Computed values

1. amorphous InZnO_x (In/Zn = 1/5), Zn atom (with a share of the trapped electrons; neighbours O at 1.99, 2.02 and 2.05 Å; nearest metal In at 2.74 Å; 3.77 Å from the defect) at interstitial H (charge -1; as a hydroxyl; nearest metals Zn at 2.4 Å, Zn at 2.5 Å, Zn at 2.7 Å, Zn at 2.8 Å and In at 2.8 Å): r2SCAN (remark: not checked against measurements; a learned potential made the glass; it may ionize in a larger cell; metals trap two of the electrons, and in HSE06 such forms are almost never as stable as charge +1; includes a lasting rearrangement of the glass; without the cell's charged background, about 0.2 eV higher per unit of positive charge; with the core hole its sign may differ) initial-state Zn 1s binding-energy shift (relative to its element's mean in the defect-free film) 0.75 eV, initial-state Zn 1s binding-energy shift (relative to the same atom without the defect) 0.54 eV
2. amorphous GaZnO_x (Ga/Zn = 1/5), Zn atom (bonded to 4 O; 3.84 Å from the defect) (the lower in shift of 2 such) at an O vacancy holding one H (charge -1; as H on metal; the missing O was bonded to 1 Ga and 2 Zn; nearest metals Ga at 1.5 Å, Zn at 1.5 Å, Zn at 1.9 Å, Zn at 3.1 Å and Zn at 3.2 Å): r2SCAN (remark: not checked against measurements; a learned potential made the glass; it may ionize in a larger cell; metals trap two of the electrons, and in HSE06 such forms are almost never as stable as charge +1; without the cell's charged background, about 0.2 eV higher per unit of positive charge; with the core hole its sign may differ) initial-state Zn 1s binding-energy shift (relative to its element's mean in the defect-free film) -0.34 eV, initial-state Zn 1s binding-energy shift (relative to the same atom without the defect) -0.04 eV